Calculated properties

Q: What does r²SCAN give for substitutional Pd solute on the Re site at the (0001) deformation fault (I2) in hexagonal rhenium (Re) [P6₃/mmc, hexagonal] (remark: not checked against measurements)?
A: The ΔE_seg (site adjacent to the fault plane, nearest position, negative = segregation favored) is 0.197 eV and the E_seg at the most stable site near the fault, negative for binding is 0.002 eV.

Q: What does PBEsol on r2SCAN geometries give for P on N's site at the extrinsic stacking fault on (0001) in GaN [P63mc] (charge 0) (remark: not checked against measurements)?
A: The ΔE_seg (site adjacent to the fault plane, nearest position, negative = segregation favored) is -0.066 eV and the E_seg at the most stable site near the fault, negative for binding is -0.074 eV.

Q: What does r2SCAN (VASP) give for substitutional Cd on the Al site at the (111) intrinsic stacking fault in cubic aluminium antimonide (AlSb) [F-43m, cubic] (charge -1) (remark: not checked against measurements; uncertain by about 0.005 eV from the potential step across the fault)?
A: The dopant segregation energy at the site closest to the fault plane, taken from the side of the polar fault with the lower dopant energy, negative values meaning segregation is favored is -0.016 eV.

Q: What does rev-vdW-DF2 give for Al in place of one Si atom 0.6 Å below the Co/Si-terminated CoSi(100) surface (remark: this method missed its lab check on pure metals)?
A: The E_segr from a like site at 4.4 Å depth to this site (negative if exothermic) is 0.03 eV.

Q: What does r²SCAN give for substitutional Sb solute on the Ru site at the (0001) deformation fault (I2) in hexagonal elemental ruthenium (Ru) [P6₃/mmc, hexagonal] (remark: not checked against measurements; the reference site may not be converged)?
A: The ΔE_seg (site adjacent to the fault plane, nearest position, negative = segregation favored) is -0.845 eV.

Q: What does PBEsol on rescaled r2SCAN geometries (VASP) give for interstitial Pd at the intrinsic stacking fault on (111) in Si [Fd-3m] (charge 0) (remark: not checked against measurements)?
A: The segregation energy at the lowest-energy site in the fault (negative = bound) is -0.024 eV.

Q: What does RPBE on r2SCAN geometries give for As solute atom at an Ir lattice site, coherent TB on (111), in cubic iridium (Ir) [Fm-3m, cubic] (remark: not checked against measurements)?
A: The ΔE_seg (site adjacent to the fault plane, nearest position, negative = segregation favored) is -0.168 eV.

Q: What does r²SCAN give for Cd solute atom at an Ga lattice site, coherent TB on (111), in cubic gallium(III) antimonide (GaSb) [F-43m, cubic] (a rotation twin, charge -1) (remark: not checked against measurements)?
A: The dopant segregation energy at the site closest to the fault plane, taken from the side of the polar fault with the lower dopant energy, negative values meaning segregation is favored is -0.008 eV.

Task: estimate the BEEF-vdW on rescaled rev-vdW-DF2 geometries result for substitutional Sn at the Ir site 0.6 Å below the Si-terminated IrSi(011) surface (axes b < a < c, Sn relaxes off the site) (remark: the same calculation in rev-vdW-DF2 missed its lab check on pure metals; metastable, as the impurity lies lower away from the site; reference state: a whole plane shifted sideways, so it may depend on the slab's size; reference state: metastable, as a structure with a displaced host atom lies lower).
Answer: E_segr from a like site at 3.5 Å depth to this site (negative if exothermic) -1.85 eV

Q: What does r2SCAN (VASP) give for Fe on Ga's site at the extrinsic stacking fault on (111) in GaAs [F-43m] (charge 0) (remark: not checked against measurements)?
A: The ΔE_seg (site adjacent to the fault plane, nearest position, negative = segregation favored) is -0.009 eV, the E_seg at the most stable site near the fault, negative for binding is -0.027 eV and the change in the fault energy per 1% of sites (of the Ga sites, estimated for a dilute random solution) is -0.8 mJ/m².

Task: estimate the HSE06 on r2SCAN geometries (VASP) result for B_Si at the (0001) double Shockley stacking fault (2SSF) of type (6,2) in hexagonal carborundum (SiC) [P6₃mc, hexagonal] (4H polytype, Zhdanov numbers counted towards the Si face, charge -1) (remark: not checked against measurements; uncertain by about 0.01 eV from the potential step across the fault).
Answer: segregation energy (on the site nearest the fault plane, negative if bound, from the bulk's hexagonal site, from the side of the polar fault on which the guest's energy is lower) 0.181 eV and segregation energy (on the lowest site near the fault, negative if bound, from the bulk's hexagonal site, from the side of the polar fault on which the guest's energy is lower) 0.051 eV

Q: What does RPBE on r2SCAN geometries give for V_Mo at the peak of the γ-line for 1/2[11-1] shear on the (112) plane in cubic molybdenum (Mo) [Im-3m, cubic] (remark: not checked against measurements; may be too low, as whole planes slid)?
A: The ΔE_seg (site adjacent to the fault plane, nearest position, negative = segregation favored) is -1.554 eV.

Q: What does r2SCAN (VASP) give for Sb solute atom at an P lattice site, coherent TB on (111), in cubic gallium monophosphide (GaP) [F-43m, cubic] (a rotation twin, charge 0) (remark: not checked against measurements)?
A: The ΔE_seg (site adjacent to the fault plane, nearest position, negative = segregation favored) is -0.031 eV.

Q: What does r²SCAN give for substitutional Ga on the Zn site at the (10-10) IDB* in hexagonal zinc monoxide (ZnO) [P6₃mc, hexagonal] (charge +1) (remark: not checked against measurements)?
A: The ΔE_seg (site adjacent to the fault plane, nearest position, negative = segregation favored) is 0.050 eV and the E_seg at the most stable site near the fault, negative for binding is -0.087 eV.

Task: estimate the PBEsol on rescaled r2SCAN geometries (VASP) result for Y on Al's site at the intrinsic stacking fault on (111) in AlN [F-43m] (charge 0) (remark: not checked against measurements).
Answer: ΔE_seg (site adjacent to the fault plane, nearest position, negative = segregation favored) -0.053 eV and E_seg at the most stable site near the fault, negative for binding -0.129 eV

Task: estimate the PBEsol on r2SCAN geometries result for the Cu vacancy at the intrinsic stacking fault on (111) in Cu [Fm-3m] (remark: not checked against measurements).
Answer: ΔE_seg (site adjacent to the fault plane, nearest position, negative = segregation favored) -0.004 eV